DFT results

C18H8BrClF2O3 (space group P-1) by r²SCAN+rVV10 => nearest neighbours (C–H) 1.08 Å, nearest neighbours (C–O) 1.22 Å, nearest neighbours (C–F) 1.34 Å, nearest neighbours (C–C) 1.37 Å, nearest neighbours (C–Cl) 1.74 Å, nearest neighbours (C–Br) 1.90 Å
monoclinic BiCu₂Se₃ (space group Cc) by r²SCAN+rVV10 => nearest neighbours (Cu–Se) 2.37 Å, nearest neighbours (Bi–Se) 2.72 Å